[LAK on r²SCAN geometries] a-InGaZnO4 (cooling rate 270 K/ps), O atom (bonded to 1 In and 2 Ga at 1.92 to 2.17 Å), quenched structure 8, no defects (remark: such values missed their lab check; a learned potential made the glass): C_Q(¹⁷O) = 2.77 MHz